* tetragonal SrAgSCl in P4/nmm, uniaxial strain ∥ [001]: +2.4%: r2SCAN meta-GGA ΔE vs. the undeformed cell 1.691 meV atom⁻¹, uniaxial stress (+ tensile, − compressive) 0.999 GPa
* orthorhombic W-Ir-Ni compound W2IrNi in Pmm2, uniaxial strain ∥ [100]: -3%: PET-OMat-S (machine-learned potential) ΔE vs. the undeformed cell 17.64 meV atom⁻¹, uniaxial stress (+ tensile, − compressive) -14.00 GPa
* trigonal zinc monoxide in P3m1, -1.2% biaxial strain parallel to (0001): PET-OMat-S (machine-learned potential) ΔE vs. the undeformed cell 2.493 meV atom⁻¹, average in-plane normal stress (+ tensile, − compressive) -2.721 GPa
* wurtzite beryllium monoxide, uniaxial strain ∥ [0001]: -2.25%: r2SCAN meta-GGA ΔE vs. the undeformed cell 5.402 meV atom⁻¹, uniaxial stress (+ tensile, − compressive) -10.77 GPa
* Cu2ZnSiSe2Te2 in Fmm2, +2% uniaxial strain along [001], other dimensions held: DFT (PBEsol) ΔE vs. the undeformed cell 2.503 meV atom⁻¹, uniaxial stress (+ tensile, − compressive) 1.704 GPa
* orthorhombic strontium scandate in Ama2, +1% biaxial strain parallel to (010): DFT (PBEsol) ΔE vs. the undeformed cell 1.003 meV atom⁻¹, average in-plane normal stress (+ tensile, − compressive) 0.962 GPa
* rhombohedral CaSb2SnO6 in R3, +2.25% shear deformation between [1-100] and [0001]: MACE-MPA-0 (machine-learned potential) ΔE vs. the undeformed cell 0.270 meV atom⁻¹, shear stress τ 0.220 GPa
* orthorhombic indium orthotantalate in Cmmm, +1.5% biaxial strain parallel to (001): SCAN+rVV10 ΔE vs. the undeformed cell 5.015 meV atom⁻¹, average in-plane normal stress (+ tensile, − compressive) 4.954 GPa
* wurtzite CdS in P63mc, +1% uniaxial strain along [11-20]: r2SCAN meta-GGA ΔE vs. the undeformed cell 0.313 meV atom⁻¹, uniaxial stress (+ tensile, − compressive) 0.476 GPa
* Sb2Se2Te in R3m, -3% uniaxial strain along [0001], other dimensions held: PET-OMat-S+D3(BJ) (machine-learned potential) ΔE vs. the undeformed cell 3.746 meV atom⁻¹, uniaxial stress (+ tensile, − compressive) -1.461 GPa
* InSiS3 in P-31m, +1% biaxial strain in the (0001) plane, other dimensions held: DFT-LDA ΔE vs. the undeformed cell 2.113 meV atom⁻¹, average in-plane normal stress (+ tensile, − compressive) 1.595 GPa
* cubic Mg3NSb in Pm-3m, +0.8% biaxial strain parallel to (001): SevenNet-0 (machine-learned potential) ΔE vs. the undeformed cell 0.777 meV atom⁻¹, average in-plane normal stress (+ tensile, − compressive) 0.918 GPa
* GaAlN2 in Pmc21, -1% biaxial strain in the (001) plane: DFT (PBEsol) ΔE vs. the undeformed cell 3.365 meV atom⁻¹, average in-plane normal stress (+ tensile, − compressive) -4.581 GPa
* 1T-hafnium(IV) sulfide, +3.6% shear deformation between [1-100] and [11-20]: r2SCAN+D3(BJ) ΔE vs. the undeformed cell 5.659 meV atom⁻¹, shear stress τ 2.272 GPa
* C40 chromium disilicide in P6_222, uniaxial strain ∥ [0001]: -2.4%: r2SCAN meta-GGA ΔE vs. the undeformed cell 9.123 meV atom⁻¹, uniaxial stress (+ tensile, − compressive) -10.74 GPa
* monoclinic trilithium tantalate in C2/m, -1% biaxial strain parallel to (001): MACE-MPA-0 (machine-learned potential) ΔE vs. the undeformed cell 1.290 meV atom⁻¹, average in-plane normal stress (+ tensile, − compressive) -2.185 GPa
* rhombohedral ordered GaP0.5Sb0.5 in R3m, -1.2% biaxial strain parallel to (0001): r2SCAN+rVV10 ΔE vs. the undeformed cell 3.369 meV atom⁻¹, average in-plane normal stress (+ tensile, − compressive) -1.902 GPa
* rhombohedral zinc monosulfide in R3m, ε_biax = +4.5% in the (0001) plane, all other strains zero: DFT-LDA ΔE vs. the undeformed cell 43.87 meV atom⁻¹, average in-plane normal stress (+ tensile, − compressive) 7.557 GPa
* monoclinic barium strontium molybdenum oxide (BaSrMo2O8) in Pm, +1.6% biaxial strain parallel to (100): N12 ΔE vs. the undeformed cell 1.018 meV atom⁻¹, average in-plane normal stress (+ tensile, − compressive) 0.779 GPa
* tetragonal beryllium lead antimonide (BePbSb2) in I-42d, +2% biaxial strain parallel to (100): PET-OMAD-S (machine-learned potential) ΔE vs. the undeformed cell 3.893 meV atom⁻¹, average in-plane normal stress (+ tensile, − compressive) 1.069 GPa
* rhombohedral barium metatitanate, +1.6% biaxial strain parallel to (11-20): TPSS ΔE vs. the undeformed cell 4.710 meV atom⁻¹, average in-plane normal stress (+ tensile, − compressive) 4.173 GPa
* orthorhombic barium aluminum oxide in Ama2, ε_biax = +2% in the (001) plane, all other strains zero: rigid-ion Morse (force field) ΔE vs. the undeformed cell 7.466 meV atom⁻¹, average in-plane normal stress (+ tensile, − compressive) 3.930 GPa
* rhombohedral SnSb2Te4 in R-3m, -1.5% axial strain along [1-100] at fixed cross-section: rVV10 ΔE vs. the undeformed cell 1.788 meV atom⁻¹, uniaxial stress (+ tensile, − compressive) -1.139 GPa
* tetragonal Ga2GeTe in I-42d, +3% biaxial strain parallel to (001): PET-OMat-S (machine-learned potential) ΔE vs. the undeformed cell 10.23 meV atom⁻¹, average in-plane normal stress (+ tensile, − compressive) 1.914 GPa
* tetragonal Zn2GeSiN4 in I-4, -1% biaxial strain parallel to (001): DFT (PBEsol) ΔE vs. the undeformed cell 1.965 meV atom⁻¹, average in-plane normal stress (+ tensile, − compressive) -2.623 GPa
* tetragonal Ga4As2BiP in I-4, ε_biax = +1.6% in the (110) plane, all other strains zero: GFN1-xTB (tight binding) ΔE vs. the undeformed cell 4.894 meV atom⁻¹, average in-plane normal stress (+ tensile, − compressive) 1.776 GPa
* BSi2As in I-42d, +1% biaxial strain in the (100) plane: MACE-MPA-0 (machine-learned potential) ΔE vs. the undeformed cell 1.197 meV atom⁻¹, average in-plane normal stress (+ tensile, − compressive) 1.178 GPa
* zinc-blende boron monophosphide in F-43m, uniaxial strain ∥ [001]: -2.4%: PET-OMAD-S (machine-learned potential) ΔE vs. the undeformed cell 5.272 meV atom⁻¹, uniaxial stress (+ tensile, − compressive) -6.019 GPa
* rutile germanium(IV) oxide, -2.25% biaxial strain parallel to (110): DFT (PBEsol) ΔE vs. the undeformed cell 20.65 meV atom⁻¹, average in-plane normal stress (+ tensile, − compressive) -16.38 GPa
* rhombohedral cesium thallium oxide (CsTlO2) in R-3m, -1.5% biaxial strain parallel to (0001): r2SCAN+D3(BJ)-ATM ΔE vs. the undeformed cell 4.895 meV atom⁻¹, average in-plane normal stress (+ tensile, − compressive) -2.951 GPa
* wurtzite magnesium selenide, uniaxial strain ∥ [1-100]: +0.75%: r2SCAN meta-GGA ΔE vs. the undeformed cell 0.221 meV atom⁻¹, uniaxial stress (+ tensile, − compressive) 0.371 GPa
* tetragonal AlGe2Sb in I-42d, -0.8% biaxial strain parallel to (001): DFT (PBEsol) ΔE vs. the undeformed cell 0.995 meV atom⁻¹, average in-plane normal stress (+ tensile, − compressive) -0.765 GPa